DFT results

Cd1 Mg1 S2(10-14) surface (space group R-3m)
functional: r²SCAN+rVV10
VBM depth below vacuum: 5.58 eV

titanium(IV) oxide (TiO2) (space group I4/mmm)
functional: r²SCAN+U
ΔH_f: -3.25 eV/atom
expt.: TiO2 (rutile, P42/mnm): formation enthalpy -944 kJ/mol, or -3.261 eV/atom (298 K)